DFT results

1. 0.5 ML O(3-fold hollow)/Mo(110)-(2×1), surface Mo atom (bonded to 2 O and 10 Mo, and to Co of the adsorbate; 1.0 Å below the adsorbate-free surface's top heavy atom) beside reacted dicobalt hexacarbonyl tert-butylacetylene (rearranged), coverage 0.55 per nm²: PBEsol ΔSCF on r²SCAN+rVV10 geometries (remark: its lab check passed, but had no case like this; other products may be lower) BE(Mo 3d5/2) relative to the Fermi edge with single-line experimental calibration 228.22 eV, Mo 3d5/2 core-level shift with respect to the substrate line 0.33 eV